DFT results

| Formula | Space group | Case | Theory | Remark | Result |
|---|---|---|---|---|---|
| adlayer of acac on Sc/Si-terminated ScSi(010) (axes c < a < b) | - | 1.16 nm² cell, acac: acetylacetonate | r2SCAN+rVV10//rev-vdW-DF2 | not checked against measurements; lies above a mixture of thinner and denser layers in rev-vdW-DF2 | mean formation energy per adsorbate at 1.7 per nm², referenced to CH4(g), H2O(g) and H2(g) 2.69 eV |
| β-silicon nitride | - | V_{N}-Si_{N} complex, charge -1, spin 1/2, on the N site with 3 Si at a mean 1.74 Å and the N site with 3 Si at a mean 1.74 Å, about C1 symmetry, nucleus: N with 3 Si at 1.73 to 1.74 Å, 6.03 Å from the atom with the most spin | PBEsol on HSE06 geometries | this charge is never the stable one | ¹⁴N isotropic hyperfine coupling constant 7.08 MHz; ¹⁴N dipolar HFCC A_dip (A∥ = A_iso + 2A_dip) 0.74 MHz; CQ(¹⁴N) -2.35 MHz; spin density integrated over the atom's Voronoi cell 0.016 electrons |
| bare RuAl(110) | - | Si atom (in C6H15NSi; bonded to H and N, and to 2 Ru and Al of the surface) of reacted SiH3(NiPr2) (split into C6H15NSi (on Al and Ru) and 2 × H (on Ru)), coverage 1.00 per nm² | PBEsol ΔSCF on r2SCAN+rVV10 geometries | not checked against measurements; other products may be lower | Si 2p3/2 binding energy shift relative to Si bonded to 3 H and N in gas-phase SiH3(NiPr2), with the work function of the adsorbate-free surface added -1.75 eV |
| interstitial hydrogen in amorphous indium gallium zinc oxide (In:Ga:Zn = 1:3:2) | - | 168-atom sample no. 2, Fermi level at the conduction band minimum, against ½H2 | HSE06 | a learned potential made the glass; the activation energy is too high, to judge by measurements | E_form,min + E_mig (long-range), charge +1 0.69 eV |
| In-doped polar orthorhombic HfO2 (Pca2₁) with In on 6.25% of cation sites and charge-compensating vacancies on 1.56% of O sites | - | (111) film at +2% biaxial strain, one quasi-random Hf30In2O63 cell | r2SCAN+rVV10 | - | volume per cation 34.05 Å³; mean polar displacement of the anions from their fluorite sites 0.249 Å; average biaxial film stress σf (compressive negative) 6.7 GPa |
| clean AlN(10-10) | - | surface Al atom (bonded to 3 N, and to C of the adsorbate; 0.1 Å below the adsorbate-free surface's top heavy atom) beside intact adsorbed MgCp2, coverage 1.08 per nm² | r2SCAN+rVV10 | partly dissociated, with a bond stretched by over 18% | shortest Al–N bond 1.83 Å; longest Al–N bond length 1.85 Å; d(Al–C_ads) 2.35 Å |
| a-InGaZnO4 (low density, 5.24 g/cc) | - | O atom (neighbours Ga at 1.85 Å (which has 4 O), Ga at 1.91 Å (5 O), Ga at 1.92 Å (4 O)), defect-free, quenched sample 2, 1 eV broadening, energy scale calibrated to ZnO's measured peak | r2SCAN with half a core hole | not checked against measurements; a learned potential made the glass | O K-edge absorption intensity at the top of peak 1 of 4 (as a cross section) 1.24 Mb; O K-edge XANES peak height (absolute cross section, 2nd of 4 peaks) 1.23 Mb; maximum cross-section of the 3rd of 4 peaks in the O K-edge absorption spectrum 0.69 Mb; O K-edge absorption cross section at the 4th of 4 peaks 0.43 Mb |
| amorphous gallium zinc oxide with an atomic Ga:Zn ratio of 2:1 | - | O atom (bonded to 3 Ga at 1.87 to 1.93 Å) (the higher in coupling of 2 such), defect-free, quenched sample 1 | r2SCAN with semicore states | such values missed their lab check; a learned potential made the glass | ¹⁷O quadrupolar coupling constant C_Q 5.64 MHz |
| silicon | Fd-3m | 1/6[11-2](111) slip, in the glide set, beside an intrinsic fault, as in twinning | r2SCAN | not checked against measurements | γ_usf above the defect-free crystal, relaxed only along the plane normal 1939 mJ/m²; fractional slip displacement at the energy maximum, relaxed only along the plane normal 0.5; maximum restoring stress, relaxation along the plane normal only 28.32 GPa; generalized stacking fault energy (GSFE) at the end of the slip path, referenced to the perfect crystal, relaxed only normal to the fault plane 42.2 mJ/m² |
| amorphous Ga-Zn oxide (Ga:Zn = 1:2) | - | O atom (neighbours Zn at 1.89 Å (which has 3 O), Zn at 2.00 Å (4 O), Zn at 2.05 Å (5 O), Zn at 2.08 Å (5 O); 2.73 Å from the defect) at an O vacancy (charge +1; the missing O was bonded to 1 Ga and 3 Zn; nearest metals Zn at 1.6 Å, Zn at 1.9 Å, Zn at 2.2 Å, Ga at 3.2 Å and Zn at 3.2 Å) | r2SCAN | not checked against measurements; a learned potential made the glass; this form is never the stable one in HSE06 | ¹⁷O isotropic hfcc -57.8 MHz; ¹⁷O HFC tensor principal value of least magnitude -44.5 MHz; principal ¹⁷O HFCC (middle in magnitude) -44.7 MHz; ¹⁷O hyperfine principal value (largest in magnitude) -84.3 MHz |
| otherwise adsorbate-free Ge(001)-2×1 at −1.5% in-plane strain | - | reaction BH2* → BH* + H* (decomposition of an adsorbed fragment; the group's H moves to a surface Ge atom that is three or more bonds from its site, and its B atom bonds to a surface Ge atom that is two bonds from its site) at the two atoms of one dimer (Ge-BH2 and Ge-H), 2.48 nm² cell | HSE06-D3(BJ)//r2SCAN+rVV10 | not checked against measurements; a state with two lone dangling bonds may have a lower, spin-polarized form; the surface rearranged as it relaxed | E_rxn 0.70 eV |
| the aqueous cleavage of the Ge-O bond of Ge(OH)F2-OGe(OH)3 (a cluster model of GeO2) by acid hydrolysis with H3O⁺ | - | 3 further explicit waters, etchant at 1 mol/L, associative path | LC-ωPBE-D3(BJ)/SMD//B3LYP-D4 | this method missed its lab check; probably too high, as the hydronium must stay beside the bond | maximum Gibbs energy rise from the reactants or any minimum to a later transition state at 25 °C 60.3 kJ/mol; lg(k/s⁻¹) per bond from Eyring theory at 25 °C and c(etchant) = 1 mol/L 2.2 |
| gaseous SeMe2 | - | name: dimethylselenium | ωB97M-V//ωB97X-D3(BJ) | - | cation relaxation energy (E_relaxed − E_neutral geometry) -0.04 eV |
| titanium monosilicide | Pnma | C at a vacancy trap on the Si sublattice, C next to 7 Ti and 2 Si | r2SCAN | - | partial charge on carbon from Bader analysis -1.75 e; C Bader volume 14.2 Å³ |
| polar orthorhombic (Pca21) HfO2 with Ca on 6.25% of the cation sites and compensating vacancies on 3.12% of the O sites | - | stress-free, one quasi-random Hf30Ca2O62 cell | PBEsol | not checked against measurements | bulk modulus (Voigt–Reuss–Hill average) 206 GPa; polycrystalline shear modulus in the Hill approximation 99 GPa |
| wurtzite gallium nitride | P63mc | V_{Ga}-Mn_{Ga} complex, net spin 1 μB at charge +2 and 2 μB at charge +1 | DD-r2SCAN + one-dimensional multiphonon theory with HSE06 coupling | the spin is unsure; may be a broken-symmetry spin state; such values missed their lab check badly, and real capture can be far faster | direct multiphonon-emission cross section for valence-band hole capture at 300 K, q = +1 1.9e-17 cm² |